First-principles data

We ran GGA-PBEsol on a neutral missing Ge atom (site 1 of 4) in rhombohedral SnSi3Ge4 (space group R3m, no. 160) (pure-element reservoirs, 32-atom supercell) and found that its energy of formation is 2.5 eV.